At the GGA-PBEsol level, orthorhombic Sc2Co3Cu4 [Fmmm] shows a total magnetic moment per atom of 0.34 μB per atom.
At the GGA-PBEsol level, the (110) tetragonal Mn8Si surface [I4/mmm] (10.4 Å film) (remark: doubtful) shows a total magnetic moment per atom of 0.14 μB per atom.
According to LDA, tetragonal KCo2Se2 [I4/mmm] has a total magnetic moment per atom of 0.31 μB per atom.
At the HISS level, the (001) orthorhombic Sc5TiIn6 surface [Immm] (6.6 Å film) shows a total magnetic moment per atom of 0.21 μB per atom.